DFT results

- ordered Hg$_{0.5}$Zn$_{0.5}$SnTe$_{2}$ (C2/m): DFT-LDA V/N 27 Å³ per atom
- NaBiF4 (No. 141): r²SCAN formation energy from the elements -2.7 eV/atom
- scheelite-type LuVO$_{4}$ (I4$_{1}$/a), strained +3% in shear between [100] and [001]: DD-RSH-CAM+SOC computed minimum vertical band gap 5.521 eV [experimental value: unstrained LuVO4 (I41/amd): band gap = 3.8 eV (single crystal)]
- NbHf$_{5}$C$_{6}$ (P$\bar{3}$m1): PET-OMAD-S (machine-learned potential) lowest zone-centre optic mode frequency (negative when imaginary) 71.99 1/cm